Computed values

At the HSE06 level, Hf6Zr2Mn (space group P-62m) shows a D(E) averaged from about 0.4 eV below to about 0.4 eV above EF of 0.891 states/eV per atom.

At the SCAN+rVV10 level, Ru_Re in Br6KRe (space group R-3) (1 in 4) (remark: doubtful) shows a D(E) averaged from about 0.4 eV below to about 0.4 eV above EF of 0.396 states/eV per atom, a net μ_spin per cell of 8.962 μB and a largest on-site spin moment of 1.938 μB.

At the PBEsol level, Ge_Au in Au2Nb3 (space group I4/mmm) (1 in 10) shows a D(E) averaged from about 0.4 eV below to about 0.4 eV above EF of 0.595 states/eV per atom.

According to PBEsol, neutral In_Bi in Bi2CuIn2 (space group C2/c) (30-atom cell) has a D(E) averaged from about 0.4 eV below to about 0.4 eV above EF of 0.405 states/eV per atom.

According to r2SCAN, neutral H_i in Ge2Ru3Sc3Si (space group P-62m) (27-atom cell) has a D(E) averaged from about 0.4 eV below to about 0.4 eV above EF of 0.305 states/eV per atom.

According to HSE06, HfNZr3 (space group Pm-3m) has a D(E) averaged from about 0.4 eV below to about 0.4 eV above EF of 0.697 states/eV per atom.

At the HSE06 level, V substituting for Ru in CsCl-type RuSi (space group Pm-3m) (1 in 16) shows a D(E) averaged from about 0.4 eV below to about 0.4 eV above EF of 0.245 states/eV per atom.

At the r²SCAN+SOC level, Pb substituting for In in Au5In (space group P4/mmm) (1 in 4) shows a D(E) averaged from about 0.4 eV below to about 0.4 eV above EF of 0.328 states/eV per atom.

At the HISS level, AgGdMg (space group P31m) (remark: not the ground state) shows a D(E) averaged from about 0.4 eV below to about 0.4 eV above EF of 0.559 states/eV per atom, a DOS spin polarization near EF of 5.38 % and a largest on-site spin moment of 7.409 μB.

According to r²SCAN+SOC, Al3TiZr2 (space group P63/mmc) has a D(E) averaged from about 0.4 eV below to about 0.4 eV above EF of 0.860 states/eV per atom.

At the PBEsol level, S_O (site 3 of 11) in Magnéli phase O11Ti6 (1 in 22) shows a D(E) averaged from about 0.4 eV below to about 0.4 eV above EF of 0.551 states/eV per atom, a DOS spin polarization near EF of 4.10 %, a net μ_spin per cell of 0.469 μB and a largest on-site spin moment of 0.061 μB.

According to SOGGA, Y5Ni2Te (space group Fmmm) has a D(E) averaged from about 0.4 eV below to about 0.4 eV above EF of 1.007 states/eV per atom.

According to BEEF-vdW, neutral V_Se (site 2 of 2) in La6PtS2Se3 (space group P-1) (36-atom cell) has a D(E) averaged from about 0.4 eV below to about 0.4 eV above EF of 0.783 states/eV per atom.

According to HSE06, AuMg3Pd5Zn3 (space group Imm2) has a D(E) averaged from about 0.4 eV below to about 0.4 eV above EF of 0.237 states/eV per atom.

According to rev-vdW-DF2, a neutral Se vacancy (site 1 of 7) in TiPt4S3Se7 (space group P3m1) (45-atom cell) (remark: doubtful: the average over energy may be far from the value at the Fermi level itself, and can even change the other way) has a D(E) averaged from about 0.4 eV below to about 0.4 eV above EF of 0.286 states/eV per atom.

According to r²SCAN-L, Ti2WMoTe8 (space group P-6m2) has a D(E) averaged from about 0.4 eV below to about 0.4 eV above EF of 0.384 states/eV per atom.

According to HSE06, neutral Cu_Sn (site 1 of 2) in Au4CuSn3 (space group P-6m2) (32-atom cell) has a D(E) averaged from about 0.4 eV below to about 0.4 eV above EF of 0.344 states/eV per atom.

According to r²SCAN+SOC, neutral V_Hf in Hf2RhTi3 (space group R-3m) (24-atom cell) has a D(E) averaged from about 0.4 eV below to about 0.4 eV above EF of 1.236 states/eV per atom.

According to HSE06, Ta5Cr (space group Cmmm) has a D(E) averaged from about 0.4 eV below to about 0.4 eV above EF of 0.906 states/eV per atom.

According to optB88-vdW, neutral V_Rh in Mg2Rh2Sr (space group I4/mmm) (25-atom cell) has a D(E) averaged from about 0.4 eV below to about 0.4 eV above EF of 0.459 states/eV per atom.

At the PBEsol level, Ni_Co in Co2La (space group Fd-3m) (1 in 16) (remark: doubtful) shows a D(E) averaged from about 0.4 eV below to about 0.4 eV above EF of 1.455 states/eV per atom, a net μ_spin per cell of 0.000 μB and a DOS spin polarization near EF of -1.26 %.

At the HSE06 level, neutral V_Zr in Nb3Ta2Zr (space group P4/mmm) (24-atom cell) shows a D(E) averaged from about 0.4 eV below to about 0.4 eV above EF of 1.127 states/eV per atom.

At the WC level, AuLa2Rh3 (space group R-3m) shows a D(E) averaged from about 0.4 eV below to about 0.4 eV above EF of 0.677 states/eV per atom.

At the LDA level, neutral V_S (next to 3 Pt) in IrPt2S6 (space group C2/m) (27-atom cell) shows a D(E) averaged from about 0.4 eV below to about 0.4 eV above EF of 0.421 states/eV per atom.